DFT results

compound & space group & case & functional & remark & surface energy per unit area [J m-2] \\
\hline
orthorhombic HfMoN$_2$ & Pnma & (111) surface & r²SCAN & - & 2.08 \\
monoclinic ordered Cd$_{0.125}$Zn$_{0.875}$O & Cm & (001) surface, another cut & r²SCAN & - & 1.09 \\
tetragonal SrGe$_2$P$_2$ & P4$_2$mc & (100) surface & r2SCAN+rVV10 & - & 0.86 \\
monoclinic Ag$_2$ZnSiSe$_4$ & Pc & (010) surface & r2SCAN+rVV10 & - & 0.32 \\
Pt3Si & Pnma & (011) surface & r²SCAN & - & 1.51 \\
GdNi2Al3 & P6/mmm & (10-11) surface & r²SCAN & - & 1.89 \\
monoclinic AlI$_3$Cl$_6$ & C2/c & (11$\bar{1}$) surface & r2SCAN+rVV10 & - & 0.14 \\
orthorhombic Ca$_2$InPN$_4$ & Pmn2$_1$ & (110) surface & r²SCAN & - & 0.80 \\
ammonium hexachloroplatinate(IV) & Fm$\bar{3}$m & (5 3 1) surface plane & r2SCAN+rVV10 & perhaps lowered by a distortion & 0.26 \\
rhombohedral ordered Ga$_{0.5}$Al$_{0.5}$As$_{0.5}$P$_{0.5}$ & R3m & (11$\bar{2}$0) surface & r²SCAN & - & 0.87 \\
tetragonal Cu$_3$AlSe$_4$ & I$\bar{4}$2m & (110) surface & r2SCAN+rVV10 & - & 0.63 \\
orthorhombic Hf$_2$N & Pnnm & (120) surface & r²SCAN & - & 2.05 \\
orthorhombic RuC$_4$O$_4$ & Ibam & (130) surface & r2SCAN+rVV10 & - & 0.10 \\
monoclinic VSiO$_3$ & C2/c & (22$\bar{1}$) surface & r²SCAN & - & 1.22 \\
tetragonal Pd$_5$Au$_2$Ga & I4/mmm & (112) surface & r²SCAN & - & 1.43 \\
orthorhombic La$_3$Zn$_{11}$ & Immm & (012) surface & r2SCAN+rVV10 & - & 1.28 \\